YTi₂Al₂₀ in Fd3̄m, cubic by r²SCAN -> elastic constant C11 163 GPa, elastic constant C12 60.9 GPa, elastic constant C44 72.9 GPa
La₃Mg₄ in I4/mmm, tetragonal by r²SCAN -> elastic constant C11 47.7 GPa, elastic constant C12 17.8 GPa, elastic constant C13 26.0 GPa, elastic constant C33 49.6 GPa, elastic constant C44 29.6 GPa, elastic constant C66 27.3 GPa
Cs₃GeSe₃ in C2/c, monoclinic by r²SCAN+rVV10 -> elastic constant C44 8.0 GPa, elastic constant C55 12.8 GPa, elastic constant C66 12.5 GPa, elastic constant C15 -3.6 GPa, elastic constant C25 2.4 GPa, elastic constant C35 -1.4 GPa
AuCu3-type TmPt₃ by r²SCAN -> elastic constant C11 285 GPa, elastic constant C12 156 GPa, elastic constant C44 101 GPa